First-principles data

compound & space group & system & functional & remark & result \\
\hline
hexagonal InGaO3 & P63/mmc & Mg on Ga's site & r2SCAN with HSE06 band edges & - & full width at half maximum of the emission band at 300 K for electron capture at charge 0 0.60 eV \\
tetragonal ordered Mg0.5Hg0.25Zn0.25S & I-42m, #121 & point defect Vac(Zn) & r2SCAN with HSE06 band edges & further charges may be stable & full width at half maximum of the emission band at 300 K for electron capture at charge -1 0.42 eV \\
tetragonal Ba2CaWO6 & I4/m, #87 & point defect Tm(Ca) & r2SCAN with HSE06 band edges & further charges may be stable & FWHM at 300 K of the luminescence from hole capture by a centre of charge 0 0.63 eV \\
orthorhombic ScInS3 & Cmc2_1, #36 & point defect Sn(In) & r2SCAN+rVV10 with HSE06 band edges & - & FWHM at 300 K of the luminescence from hole capture by a centre of charge -1 0.47 eV \\
NaCa2Si3O8(OH) & P-1 & H vacancy & r2SCAN with HSE06 band edges & - & full width at half maximum of the emission band at 300 K for electron capture at charge 0 0.82 eV \\
orthorhombic ordered W0.5Mo0.5Se2 & Cmm2, #35 & point defect Vac(Se), on the 4e position, fractional coordinates 0, 0.12, 0.33 & r2SCAN+rVV10 with HSE06 band edges & - & FWHM at 300 K of the luminescence from hole capture by a centre of charge -1 0.17 eV \\
MgZnSeS & P3m1 & Li on Mg's site & r2SCAN with HSE06 band edges & further charges may be stable & full width at half maximum of the emission band at 300 K for electron capture at charge 0 0.40 eV \\
tetragonal SrCa2BiN & P4/mmm, #123 & point defect Vac(N) & r2SCAN+rVV10 with HSE06 band edges & further charges may be stable & FWHM at 300 K of the luminescence from hole capture by a centre of charge +1 0.26 eV \\